Ni2Be3Si (R-3m) was studied in r²SCAN, where its volume equals 9.6 Å³/atom.

The (20-21) surface plane of Hf$_{2}$BAs (P6$_{3}$/mmc, no. 194) was studied in r²SCAN, where its surface energy equals 1.93 J/m2.

BiGaO$_{3}$ (Pmc2$_{1}$, no. 26) was studied in r²SCAN, where its volume equals 12.9 Å³/atom.

Rb$_{2}$Sn$_{2}$O$_{3}$ (Pnma, no. 62) was studied in r²SCAN, where its bulk modulus equals 16 GPa.